DFT results

At the r2SCAN level, CdHf2N3 in Pnma, #62 shows a shear modulus of 126 GPa and a Young's modulus of 319 GPa.

According to r2SCAN, wurtsalt ZnZrN2 has a binding energy of a hydrogen-like donor of 49.7 meV, an orbital radius of a hydrogen-like donor of 4.4 Å and a static permittivity that screens a point charge of 32.9.